When Pt2BaS3 (space group P41212) is calculated with LDA, the electron effective mass m* is 0.98 m_0.
When ZnGeO2 (space group P4mm) is calculated with LDA, the electron effective mass m* is 1.05 m_0.
We ran PBEsol on a sheet of Hf2TiSnS8 (remark: doubtful: the differences between the cells may be largely numerical noise or rounding) and found that its electron effective mass m* is 0.34 m_0.
When ordered Sc0.5Al0.5N (space group R-3m) (+2% uniaxial strain along [11-20]) is calculated with rSCAN (remark: doubtful), the electron effective mass m* is 0.39 m_0.